At the r2SCAN+rVV10 level, amorphous La50Nb19Si17Bi14 oxide (remark: a learned potential made the glass; this method failed its lab check; its conductivities tend to be low) shows a thermal conductivity (Allen-Feldman, 600 K) of 0.703 W/m·K. At the r2SCAN+rVV10 level, (In$_2$O$_3$)$_{0.653}$(WO$_3$)$_{0.215}$(SiO$_2$)$_{0.132}$ glass (remark: a learned potential made the glass; this method failed its lab check; its conductivities tend to be low) shows a thermal conductivity (Allen-Feldman, 600 K) of 0.750 W/m·K. According to r2SCAN+rVV10, Si$_{68}$N$_8$O$_{10}$H$_{14}$ glass (ρ = 2.371 g/cm³) (remark: a learned potential made the glass; this method failed its lab check; its conductivities tend to be low) has a thermal conductivity (Allen-Feldman, 600 K) of 0.699 W/m·K. According to r2SCAN+rVV10, amorphous Al52Lu21Hf18Si9 oxide (remark: a learned potential made the glass; this method failed its lab check; its conductivities tend to be low) has a thermal conductivity (Allen-Feldman, 600 K) of 1.02 W/m·K. At the r2SCAN+rVV10 level, amorphous In6Ge5Se89 (remark: a learned potential made the glass; this method failed its lab check; its conductivities tend to be low) shows a thermal conductivity (Allen-Feldman, 100 K) of 0.125 W/m·K, a thermal conductivity (Allen-Feldman, 150 K) of 0.130 W/m·K, a thermal conductivity (Allen-Feldman, 200 K) of 0.133 W/m·K, a thermal conductivity (Allen-Feldman, 250 K) of 0.134 W/m·K, a thermal conductivity (Allen-Feldman, 400 K) of 0.135 W/m·K and a thermal conductivity (Allen-Feldman, 500 K) of 0.136 W/m·K. At the r2SCAN+rVV10 level, B$_{70}$N$_{30}$ glass (at.%, ρ = 2.633 g/cm³) (remark: a learned potential made the glass; this method failed its lab check; its conductivities tend to be low) shows a thermal conductivity (Allen-Feldman, 100 K) of 0.452 W/m·K, a thermal conductivity (Allen-Feldman, 150 K) of 0.837 W/m·K, a thermal conductivity (Allen-Feldman, 200 K) of 1.21 W/m·K, a thermal conductivity (Allen-Feldman, 250 K) of 1.52 W/m·K, a thermal conductivity (Allen-Feldman, 400 K) of 2.13 W/m·K and a thermal conductivity (Allen-Feldman, 500 K) of 2.36 W/m·K. At the r2SCAN+rVV10 level, C$_{69}$H$_{31}$ glass (at.%, ρ = 1.988 g/cm³) (remark: a learned potential made the glass; this method failed its lab check; its conductivities tend to be low) shows a thermal conductivity (Allen-Feldman, 100 K) of 0.401 W/m·K, a thermal conductivity (Allen-Feldman, 150 K) of 0.664 W/m·K, a thermal conductivity (Allen-Feldman, 200 K) of 0.905 W/m·K, a thermal conductivity (Allen-Feldman, 250 K) of 1.11 W/m·K, a thermal conductivity (Allen-Feldman, 400 K) of 1.56 W/m·K and a thermal conductivity (Allen-Feldman, 500 K) of 1.75 W/m·K. According to r2SCAN+rVV10, Hf$_{0.88}$Si$_{0.12}$O$_{0.8}$N$_{0.8}$ glass (remark: a learned potential made the glass; this method failed its lab check; its conductivities tend to be low) has a thermal conductivity (Allen-Feldman, 600 K) of 0.933 W/m·K. At the r2SCAN+rVV10 level, (ZnO)$_{0.693}$(Al$_2$O$_3$)$_{0.157}$(In$_2$O$_3$)$_{0.15}$ glass (remark: a learned potential made the glass; this method failed its lab check; its conductivities tend to be low) shows a thermal conductivity (Allen-Feldman, 600 K) of 0.852 W/m·K. According to r2SCAN+rVV10, SiO$_{0.545}$N$_{0.97}$ glass (remark: a learned potential made the glass; this method failed its lab check; its conductivities tend to be low) has a thermal conductivity (Allen-Feldman, 600 K) of 1.62 W/m·K. At the r2SCAN+rVV10 level, Si$_{0.61}$Y$_{0.39}$O$_{0.604}$N$_{0.801}$ glass (remark: a learned potential made the glass; this method failed its lab check; its conductivities tend to be low) shows a thermal conductivity (Allen-Feldman, 100 K) of 0.395 W/m·K, a thermal conductivity (Allen-Feldman, 150 K) of 0.563 W/m·K, a thermal conductivity (Allen-Feldman, 200 K) of 0.685 W/m·K, a thermal conductivity (Allen-Feldman, 250 K) of 0.775 W/m·K, a thermal conductivity (Allen-Feldman, 400 K) of 0.932 W/m·K and a thermal conductivity (Allen-Feldman, 500 K) of 0.986 W/m·K. According to r2SCAN+rVV10, Ge$_{26}$Te$_{40}$Se$_{34}$ glass (remark: a learned potential made the glass; this method failed its lab check; its conductivities tend to be low) has a thermal conductivity (Allen-Feldman, 600 K) of 0.125 W/m·K. According to r2SCAN+rVV10, (SiO$_2$)$_{0.75}$(Y$_2$O$_3$)$_{0.25}$ glass (remark: a learned potential made the glass; this method failed its lab check; its conductivities tend to be low) has a thermal conductivity (Allen-Feldman, 600 K) of 0.859 W/m·K. At the r2SCAN+rVV10 level, (Al$_2$O$_3$)$_{0.299}$(ZnO)$_{0.507}$(In$_2$O$_3$)$_{0.194}$ glass (remark: a learned potential made the glass; this method failed its lab check; its conductivities tend to be low) shows a thermal conductivity (Allen-Feldman, 100 K) of 0.423 W/m·K, a thermal conductivity (Allen-Feldman, 150 K) of 0.578 W/m·K, a thermal conductivity (Allen-Feldman, 200 K) of 0.690 W/m·K, a thermal conductivity (Allen-Feldman, 250 K) of 0.769 W/m·K, a thermal conductivity (Allen-Feldman, 400 K) of 0.897 W/m·K and a thermal conductivity (Allen-Feldman, 500 K) of 0.936 W/m·K. According to r2SCAN+rVV10, amorphous P5Se70Te25 (remark: a learned potential made the glass; this method failed its lab check; its conductivities tend to be low) has a thermal conductivity (Allen-Feldman, 100 K) of 0.128 W/m·K, a thermal conductivity (Allen-Feldman, 150 K) of 0.133 W/m·K, a thermal conductivity (Allen-Feldman, 200 K) of 0.135 W/m·K, a thermal conductivity (Allen-Feldman, 250 K) of 0.135 W/m·K, a thermal conductivity (Allen-Feldman, 400 K) of 0.136 W/m·K and a thermal conductivity (Allen-Feldman, 500 K) of 0.137 W/m·K. At the r2SCAN+rVV10 level, (SiO$_2$)$_{0.63}$(SrO)$_{0.265}$(Al$_2$O$_3$)$_{0.105}$ glass (remark: a learned potential made the glass; this method failed its lab check; its conductivities tend to be low) shows a thermal conductivity (Allen-Feldman, 100 K) of 0.398 W/m·K, a thermal conductivity (Allen-Feldman, 150 K) of 0.534 W/m·K, a thermal conductivity (Allen-Feldman, 200 K) of 0.628 W/m·K, a thermal conductivity (Allen-Feldman, 250 K) of 0.696 W/m·K, a thermal conductivity (Allen-Feldman, 400 K) of 0.816 W/m·K and a thermal conductivity (Allen-Feldman, 500 K) of 0.859 W/m·K. According to r2SCAN+rVV10, (ZnO)$_{0.788}$(In$_2$O$_3$)$_{0.152}$(Ga$_2$O$_3$)$_{0.061}$ glass (remark: a learned potential made the glass; this method failed its lab check; its conductivities tend to be low) has a thermal conductivity (Allen-Feldman, 100 K) of 0.462 W/m·K, a thermal conductivity (Allen-Feldman, 150 K) of 0.591 W/m·K, a thermal conductivity (Allen-Feldman, 200 K) of 0.676 W/m·K, a thermal conductivity (Allen-Feldman, 250 K) of 0.734 W/m·K, a thermal conductivity (Allen-Feldman, 400 K) of 0.819 W/m·K and a thermal conductivity (Allen-Feldman, 500 K) of 0.844 W/m·K. At the r2SCAN+rVV10 level, amorphous Si61Ga39 oxide (remark: a learned potential made the glass; the cells have voids; this method failed its lab check; its conductivities tend to be low) shows a thermal conductivity (Allen-Feldman, 100 K) of 0.373 W/m·K, a thermal conductivity (Allen-Feldman, 150 K) of 0.485 W/m·K, a thermal conductivity (Allen-Feldman, 200 K) of 0.559 W/m·K, a thermal conductivity (Allen-Feldman, 250 K) of 0.611 W/m·K, a thermal conductivity (Allen-Feldman, 400 K) of 0.705 W/m·K and a thermal conductivity (Allen-Feldman, 500 K) of 0.740 W/m·K. According to r2SCAN+rVV10, (Al$_2$O$_3$)$_{0.551}$(Sc$_2$O$_3$)$_{0.318}$(HfO$_2$)$_{0.131}$ glass (remark: a learned potential made the glass; this method failed its lab check; its conductivities tend to be low) has a thermal conductivity (Allen-Feldman, 600 K) of 1.54 W/m·K. According to r2SCAN+rVV10, (Al$_2$O$_3$)$_{0.191}$(TiO$_2$)$_{0.355}$(ZrO$_2$)$_{0.329}$(La$_2$O$_3$)$_{0.125}$ glass (remark: a learned potential made the glass; this method failed its lab check; its conductivities tend to be low) has a thermal conductivity (Allen-Feldman, 100 K) of 0.433 W/m·K, a thermal conductivity (Allen-Feldman, 150 K) of 0.626 W/m·K, a thermal conductivity (Allen-Feldman, 200 K) of 0.770 W/m·K, a thermal conductivity (Allen-Feldman, 250 K) of 0.875 W/m·K, a thermal conductivity (Allen-Feldman, 400 K) of 1.05 W/m·K and a thermal conductivity (Allen-Feldman, 500 K) of 1.10 W/m·K. At the r2SCAN+rVV10 level, amorphous Hf76Ti24 oxide (remark: a learned potential made the glass; this method failed its lab check; its conductivities tend to be low) shows a thermal conductivity (Allen-Feldman, 600 K) of 1.02 W/m·K. At the r2SCAN+rVV10 level, (TiO$_2$)$_{0.571}$(Ta$_2$O$_5$)$_{0.149}$(Nb$_2$O$_5$)$_{0.042}$(TeO$_2$)$_{0.238}$ glass (remark: a learned potential made the glass; this method failed its lab check; its conductivities tend to be low) shows a thermal conductivity (Allen-Feldman, 100 K) of 0.371 W/m·K, a thermal conductivity (Allen-Feldman, 150 K) of 0.522 W/m·K, a thermal conductivity (Allen-Feldman, 200 K) of 0.634 W/m·K, a thermal conductivity (Allen-Feldman, 250 K) of 0.716 W/m·K, a thermal conductivity (Allen-Feldman, 400 K) of 0.854 W/m·K and a thermal conductivity (Allen-Feldman, 500 K) of 0.900 W/m·K. At the r2SCAN+rVV10 level, (SiO$_2$)$_{0.667}$(K$_2$O)$_{0.2}$(P$_2$O$_5$)$_{0.1}$(Na$_2$O)$_{0.033}$ glass (remark: a learned potential made the glass; this method failed its lab check; its conductivities tend to be low) shows a thermal conductivity (Allen-Feldman, 100 K) of 0.322 W/m·K, a thermal conductivity (Allen-Feldman, 150 K) of 0.404 W/m·K, a thermal conductivity (Allen-Feldman, 200 K) of 0.459 W/m·K, a thermal conductivity (Allen-Feldman, 250 K) of 0.499 W/m·K, a thermal conductivity (Allen-Feldman, 400 K) of 0.574 W/m·K and a thermal conductivity (Allen-Feldman, 500 K) of 0.602 W/m·K. According to r2SCAN+rVV10, (HfO$_2$)$_{0.667}$(Lu$_2$O$_3$)$_{0.333}$ glass (remark: a learned potential made the glass; this method failed its lab check; its conductivities tend to be low) has a thermal conductivity (Allen-Feldman, 600 K) of 0.864 W/m·K.